First-principles data

We ran RPBE + transition-state theory with a kT/h prefactor on a Ge dangling bond (backed by three Ge) near the interface of GeO2 on Ge(111) (1.0 Å into the Ge from interface 1, total charge 0, reaction: Ge• + H2 → Ge-H + H) (remark: one path at one site in one model; the released atom ends up bonded, not free; may include a change elsewhere in the stack; the reactants have a lower arrangement; not checked against measurements) and found that its order of magnitude, log10(k/s⁻¹), of the forward rate with zero-point vibrational energy correction at 125 °C is 3.0 and its order of magnitude, log10(k/s⁻¹), of the forward rate with zero-point vibrational energy correction at 400 °C is 7.3.
We ran HSE06 + transition-state theory with a kT/h prefactor on an As dangling bond (backed by one Al, one Ga and one In) near the interface of Al2O3 on As-terminated In0.5Ga0.5As(001) (1.0 Å into the In0.5Ga0.5As from interface 2, the lower As-terminated (001) face of In0.5Ga0.5As against Al2O3, total charge -1, reaction: As-H → bare As + H in a nearby bond) (remark: one path at one site in one model; the bonds that change differ from those named; not checked against measurements) and found that its order of magnitude, log10(k/s⁻¹), of the forward rate with zero-point vibrational energy correction at 125 °C is 1.6, its order of magnitude, log10(k/s⁻¹), of the forward rate with zero-point vibrational energy correction at 400 °C is 6.4, its log10(k_rev/s⁻¹) with zero-point energy correction at 125 °C is 2.5 and its log10(k_rev/s⁻¹) with zero-point energy correction at 400 °C is 7.0.
When an intact Si–O bond near the interface between HfO2 and Si(001) (0.1 Å into the Si from interface 2, the lower (001) face of Si against HfO2, total charge 0, reaction: Si-O + H2 → Si-H + H-O) is calculated with HISS + transition-state theory with a kT/h prefactor (remark: one path at one site in one model; not checked against measurements), the order of magnitude, log10(k/s⁻¹), of the forward rate with zero-point vibrational energy correction at 125 °C is -19.2 and the order of magnitude, log10(k/s⁻¹), of the forward rate with zero-point vibrational energy correction at 400 °C is -5.9.
We ran HISS + transition-state theory with a kT/h prefactor on an intact Si-O bond near the interface of nitrided SiO2 on Si(001) (0.9 Å into the amorphous SiO2 from interface 1, total charge 0, reaction: among the atoms of Si-O + HF, a step that breaks F-H and forms Si-F and O-H) (remark: one path at one site in one model; a more direct path may be much lower; not checked against measurements) and found that its order of magnitude, log10(k/s⁻¹), of the forward rate with zero-point vibrational energy correction at 125 °C is -9.2, its order of magnitude, log10(k/s⁻¹), of the forward rate with zero-point vibrational energy correction at 400 °C is 0.1, its log10(k_rev/s⁻¹) with zero-point energy correction at 125 °C is 5.1 and its log10(k_rev/s⁻¹) with zero-point energy correction at 400 °C is 8.5.
We ran r2SCAN+rVV10 + transition-state theory with a kT/h prefactor on a pristine Hf–O bond near the a-HfO2/a-SiO2 interface (structural model 2) (0.9 Å into the amorphous HfO2 from interface 1, total charge 0, reaction: among the atoms of Hf-O + H2, a step that breaks Hf-O and H-H and forms Hf-O, Hf-H, Hf-O and O-H) (remark: one path at one site in one model; a more direct path may be much lower; may include a change elsewhere in the stack; not checked against measurements) and found that its order of magnitude, log10(k/s⁻¹), of the forward rate with zero-point vibrational energy correction at 125 °C is 5.3 and its order of magnitude, log10(k/s⁻¹), of the forward rate with zero-point vibrational energy correction at 400 °C is 8.6.
When the •Ga≡N3 defect near the interface of SiO2 on polar-face Al0.25Ga0.75N (0.6 Å into the Al0.25Ga0.75N from interface 1, the metal face, (0001), of Al0.25Ga0.75N against SiO2, total charge 0, reaction: among the atoms of Ga-H + H2O, a step that breaks Ga-H and O-H and forms Ga-O and H-H) is calculated with r2SCAN + transition-state theory with a kT/h prefactor (remark: one path at one site in one model; a more direct path may be much lower; not checked against measurements), the order of magnitude, log10(k/s⁻¹), of the forward rate with zero-point vibrational energy correction at 125 °C is 0.6 and the order of magnitude, log10(k/s⁻¹), of the forward rate with zero-point vibrational energy correction at 400 °C is 5.8.
When an unsaturated bond on a Ge atom bonded to three other Ge atoms, close to the interface of HfO2 on Ge(001) (0.7 Å into the Ge from interface 2, the lower (001) face of Ge against HfO2, total charge 0, reaction: Ge-H → bare Ge + H on a nearby anion) is calculated with RPBE + transition-state theory with a kT/h prefactor (remark: one path at one site in one model; not checked against measurements), the order of magnitude, log10(k/s⁻¹), of the forward rate with zero-point vibrational energy correction at 125 °C is 9.4, the order of magnitude, log10(k/s⁻¹), of the forward rate with zero-point vibrational energy correction at 400 °C is 11.0, the log10(k_rev/s⁻¹) with zero-point energy correction at 125 °C is 1.5 and the log10(k_rev/s⁻¹) with zero-point energy correction at 400 °C is 6.4.
When regular O site near the interface between amorphous InGaZnO4 and amorphous HfO2 on top of it (5.6 Å into the amorphous HfO2 from interface 2, total charge +1, reaction: O-H → H on another O, sought towards the channel's middle) is calculated with r2SCAN + transition-state theory with a kT/h prefactor (remark: one path at one site in one model; not checked against measurements), the order of magnitude, log10(k/s⁻¹), of the forward rate with zero-point vibrational energy correction at 125 °C is 0.6, the order of magnitude, log10(k/s⁻¹), of the forward rate with zero-point vibrational energy correction at 400 °C is 5.9, the log10(k_rev/s⁻¹) with zero-point energy correction at 125 °C is -4.8 and the log10(k_rev/s⁻¹) with zero-point energy correction at 400 °C is 2.7.
When V_O near the SiO2/polar-face 4H-SiC interface (model 3) (0.6 Å into the amorphous SiO2 from interface 2, the C face, (000-1), of 4H-SiC against SiO2, total charge 0, reaction: Si-C + HF → Si-F + H-C) is calculated with HISS + transition-state theory with a kT/h prefactor (remark: one path at one site in one model; an end point may not be fully relaxed; may include a change elsewhere in the stack; not checked against measurements), the order of magnitude, log10(k/s⁻¹), of the forward rate with zero-point vibrational energy correction at 125 °C is -19.7, the order of magnitude, log10(k/s⁻¹), of the forward rate with zero-point vibrational energy correction at 400 °C is -6.2, the log10(k_rev/s⁻¹) with zero-point energy correction at 125 °C is -30.7 and the log10(k_rev/s⁻¹) with zero-point energy correction at 400 °C is -12.6.
When V_O defect in the interface region of a-Hf0.5Zr0.5O2 on a-SiO2 (1.3 Å into the amorphous Hf0.5Zr0.5O2 from interface 2, total charge +1, reaction: H in the O vacancy → the vacancy + H on a nearby anion) is calculated with r2SCAN + transition-state theory with a kT/h prefactor (remark: one path at one site in one model; not checked against measurements), the order of magnitude, log10(k/s⁻¹), of the forward rate with zero-point vibrational energy correction at 125 °C is -21.0, the order of magnitude, log10(k/s⁻¹), of the forward rate with zero-point vibrational energy correction at 400 °C is -6.9, the log10(k_rev/s⁻¹) with zero-point energy correction at 125 °C is 9.6 and the log10(k_rev/s⁻¹) with zero-point energy correction at 400 °C is 11.2.
When an O vacancy near the interface of Al-doped HfO2/SiO2 on Si(001) (0.2 Å into the amorphous HfO2 from interface 3, the second interface of SiO2 with HfO2, total charge 0, reaction: the O vacancy + H2 → 2 H on its cations) is calculated with r2SCAN + transition-state theory with a kT/h prefactor (remark: one path at one site in one model; may include a change elsewhere in the stack; not checked against measurements), the order of magnitude, log10(k/s⁻¹), of the forward rate with zero-point vibrational energy correction at 125 °C is 9.5, the order of magnitude, log10(k/s⁻¹), of the forward rate with zero-point vibrational energy correction at 400 °C is 11.1, the log10(k_rev/s⁻¹) with zero-point energy correction at 125 °C is 9.4 and the log10(k_rev/s⁻¹) with zero-point energy correction at 400 °C is 11.1.